## N dangling bond (backed by three Ga) with O in place of the N near the interface of Al2O3 on GaN(0001), 1.3 Å from the Al2O3/N-face GaN(000-1) interface (interface 2), on the GaN side
HISS results
remark: one site in one model; shallow levels aren't counted
charge state with the lowest formation energy at every Fermi level in the GaN gap: 0.00 e

## Ga dangling bond (backed by three N) with added H near the interface of SiO2 on the polar faces of GaN, 0.7 Å from the SiO2/Ga-face GaN(0001) interface (interface 1), on the GaN side
r²SCAN results
remark: one site in one model; shallow levels aren't counted; a lower structure may be missing
charge state with the lowest formation energy at every Fermi level in the GaN gap: 0.00 e

## N vacancy with added O near the interface of pseudomorphic Al0.25Ga0.75N on GaN(0001), 1.6 Å from the Al0.25Ga0.75N/Ga-face GaN(0001) interface (interface 1), on the GaN side
r²SCAN results
remark: one site in one model; shallow levels aren't counted
charge state with the lowest formation energy at every Fermi level in the GaN gap: 1 e

## N dangling bond (backed by three Ga) with added H near the interface of Al2SiO5 on GaN(0001), 1.2 Å from the Al2SiO5/N-face GaN(000-1) interface (interface 2), on the GaN side
r²SCAN results
remark: one site in one model; shallow levels aren't counted; a lower structure may be missing
charge state with the lowest formation energy at every Fermi level in the GaN gap: 0.00 e